Calculated properties

r2SCAN meta-GGA predicts that trigonal MgCdPdF6 (P-31c) has a formation energy of -2.54 eV/atom. r2SCAN+U+rVV10 gives triclinic CsLiFeCl4 (P-1) a formation energy of -1.78 eV/atom. r2SCAN meta-GGA predicts that orthorhombic CsCN7 (P212121) has a formation energy of 0.19 eV/atom. r2SCAN meta-GGA gives Y4Zn (C2/m) a formation energy of -0.14 eV/atom. r2SCAN meta-GGA gives La2CuMnS5 (Cmc21) a formation energy of -1.68 eV/atom. r2SCAN meta-GGA gives Ba2CaB18 (P4/mmm) a formation energy of -0.49 eV/atom. r2SCAN+rVV10 gives monoclinic Ag4SbTe2 (C2) a formation energy of 0.05 eV/atom. r2SCAN meta-GGA gives monoclinic CeGd4P5 (C2/m) a formation energy of -1.79 eV/atom. r2SCAN meta-GGA gives cubic HoPd3S4 (Pm-3n) a formation energy of -1.04 eV/atom. In experiments on Bi2O3 (monoclinic, P21/c), the formation enthalpy is -574 kJ/mol, or -1.19 eV/atom (298 K). r2SCAN meta-GGA predicts that Bi2O3 (P21/c) has a formation energy of -1.27 eV/atom. r2SCAN meta-GGA predicts that tetragonal CrCoAl5 (P4/mmm) has a formation energy of -0.25 eV/atom. r2SCAN meta-GGA predicts that monoclinic Cu2MoO5 (C2/m) has a formation energy of -1.40 eV/atom. r2SCAN meta-GGA gives La7Rh4Ir (Cm) a formation energy of -0.71 eV/atom. r2SCAN+rVV10 predicts that tetragonal FrNaPo (P4/nmm) has a formation energy of -1.06 eV/atom. r2SCAN meta-GGA gives Pd8Te (I4/mmm) a formation energy of -0.13 eV/atom. r2SCAN meta-GGA gives monoclinic Mg6Ga2Al (C2/m) a formation energy of -0.04 eV/atom. r2SCAN meta-GGA predicts that monoclinic TlGa(SeO4)2 (C2/m) has a formation energy of -1.03 eV/atom. r2SCAN meta-GGA predicts that Rb2K2Hg2O (C2/m) has a formation energy of -0.58 eV/atom. r2SCAN meta-GGA predicts that tetragonal PrBiO2Cl2 (P4mm) has a formation energy of -2.40 eV/atom. r2SCAN meta-GGA predicts that hexagonal LaNiPt4 (P6/mmm) has a formation energy of -0.78 eV/atom. r2SCAN+rVV10 gives monoclinic Sn2PO4 (C2) a formation energy of -1.78 eV/atom. r2SCAN meta-GGA gives hexagonal Nb5Al3B (P63/mcm) a formation energy of -0.47 eV/atom. r2SCAN meta-GGA predicts that orthorhombic Ba3Au2Al3 (Cmcm) has a formation energy of -0.50 eV/atom. r2SCAN+rVV10 gives C4H8N10O4 (P21/c) a formation energy of -0.33 eV/atom. r2SCAN+rVV10 gives monoclinic Na2CaNpBr8 (P2/m) a formation energy of -1.81 eV/atom. r2SCAN+rVV10 gives cubic perovskite BaZrS3 a formation energy of -2.13 eV/atom. r2SCAN meta-GGA gives monoclinic Ba2Pd6AuP (C2/m) a formation energy of -0.66 eV/atom. r2SCAN+U+rVV10 predicts that monoclinic CsFe2Br8 (C2/m) has a formation energy of -0.79 eV/atom. r2SCAN+rVV10 gives trigonal MgSn4As5 (P3m1) a formation energy of -0.11 eV/atom. r2SCAN+rVV10 gives monoclinic Rb3PaSn2S6 (C2/m) a formation energy of -1.33 eV/atom. r2SCAN+rVV10 gives VTeS (C2/m) a formation energy of -0.80 eV/atom. r2SCAN meta-GGA predicts that orthorhombic CsCaScF6 (Imma) has a formation energy of -3.98 eV/atom.